First-principles data

Q: What does PBEsol give for the band of the rock of NH2 bonded to Si (mixed with the rock of CH3 bonded to Si; 2 modes per cell) at the reacting site after the step N-H* + SiMe3(NMe2) → N-SiMe3* + HNMe2 on Si(100)-(2×1) with coadsorbed NH₂ and H (one pair per dimer, all NH₂ along one edge of the dimer row) (supercell cross-section 1.2 nm²) (remark: not checked against measurements; the product may have lower forms; rough, from few k-points)?
A: The infrared intensity per cell, sum of the two in-plane polarizations is 23 km/mol.